Calculations on Co(Me-amd)2 adsorbed on Si-terminated CoSi2(111) precovered with 8.1 H per nm² (1.49 nm² cell, Me-amd: N,N'-dimethylacetamidinate) with rev-vdW-DF2 (remark: it may split as it lands; the layer has a lower arrangement that the search missed) yield a shortest bond from adsorbate Co to surface Si of 2.13 Å, a shortest bond from adsorbate Co to surface Co of 2.58 Å, a shortest bond from adsorbate N to surface Si of 1.85 Å, a longest C-N bond length within the adsorbate of 1.46 Å, a C-C bond length within the adsorbate of 1.50 Å and a longest Co-N bond length within the adsorbate of 1.98 Å.